Computed values

We ran DFT-HSE06 on ordered Ge0.75Si0.25O2 (space group #65) and found that its calculated direct gap Eg^dir is 4.44 eV and its bandgap calculated with spin–orbit coupling (SOC) is 4.44 eV.

When Mn2ZrO6 (space group Pbcn) is calculated with DFT-r2SCAN, the cell volume per atom is 10 Å3/atom.

When Ge8NiPt8Ti8 (space group #216) is calculated with DFT-r2SCAN, the mass density is 10.10 g/cm^3 and the atomization energy per atom is 5.63 eV per atom.

We ran DFT-r2SCAN on AlBe3CuO5 (space group #160) and found that its elastic shear modulus is 125 GPa.